Simulation summary

Within PBE0-D3(BJ), the gas-phase reaction Ir(C5Me5)(CO)2 → Ir(C5Me5)(CO) + CO is found to have a r(Ir-C), leaving ligand, reactant geometry of 1.843 angstrom, a total bond order to the leaving ligand (Wiberg-Mayer analysis) of 1.12, a relaxed force constant of the dissociating bond of 441 N/m, a net charge on the dissociating ligand in the undissociated reactant from Bader analysis of -0.22 e and a D$_{e}$ to unrelaxed fragments of 321 kJ mol⁻¹.
Within rev-vdW-DF2, RhCl adsorbed on Rh(111) precovered with 15.9 Si per nm² (1.01 nm² cell) is found to have an adsorbate net charge from Bader charge analysis of -1.24 e, a work-function difference between the surface with and without the adsorbate of 0.66 eV and a wavenumber of the stiffest harmonic adsorbate mode of 367 1/cm.
the Langmuir-Hinshelwood step O* + C5H5* → OH* + cyclo[CCHCHCHCH]* on the (110) facet of Mo was studied in r2SCAN+rVV10//rev-vdW-DF2 (remark: the same calculation in rev-vdW-DF2 missed its lab check), where its reaction barrier referenced to the separately adsorbed reactants equals 1.51 eV.
an adlayer of tmeda on Ni/Si-terminated NiSi(111) (1.54 nm² cell, tmeda: tetramethylethylenediamine) was studied in r2SCAN+rVV10//rev-vdW-DF2 (remark: not checked against measurements), where its average adsorption energy per adsorbate at a coverage of 0.6 nm⁻² (negative if bound) equals -2.07 eV, its average adsorption energy per adsorbate at a coverage of 1.3 nm⁻² (negative if bound) equals -1.80 eV, its average adsorption energy per adsorbate at a coverage of 1.9 nm⁻² (negative if bound) equals -1.53 eV and its average adsorption energy per adsorbate at a coverage of 2.6 nm⁻² (negative if bound) equals -1.43 eV.